First-principles data

HSE predicts that hexagonal Ti4AlAsN2 [P-6m2] has a formation energy of -1.31 eV/atom.
vdW-DF-cx predicts that tetragonal CsKH2I4 [I422] has an electron effective mass m* of 0.80 m_e.